pristine NiSi(010) in the Pnma setting with b as the smallest lattice parameter, surface Ni atom (bonded to 4 Si, and to Se of the adsorbate; 0.1 Å above the adsorbate-free surface's top heavy atom) beside reacted H2Se (split into Se (on Ni and Si) and 2 × H (on Si)), coverage 0.89 per nm² | PBEsol ΔSCF on r2SCAN+rVV10 geometries (remark: its lab check passed, but had no case like this; the thin slab distorts; the surface is metastable, as it has a lower form; its calibration, in a metal, may not carry over; other products may be lower) | core-level Ni 2p3/2 binding energy (from the Fermi level, calibrated to one measured line) 852.96 eV